DFT results

F at the Σ7 symmetric tilt grain boundary of bcc Mo with boundary plane (321) and tilt axis [-111], one solute atom per 0.93 nm² by RPBE (remark: the same calculation in r2SCAN missed its lab check) → E_seg,min (from a bulk Mo substitutional site, negative if bound) -2.40 eV